formula  space group  theory  volume [Å³ per atom]
La$_3$BiO$_6$  I2$_1$3  r2SCAN  18.2
Li$_2$PdIn  F$\bar{4}$3m  r2SCAN  16.1
KAg3In2  Cmcm  r2SCAN  25.7
ordered PbZr$_{0.75}$Ti$_{0.25}$O$_3$  Pm  r2SCANh  14.1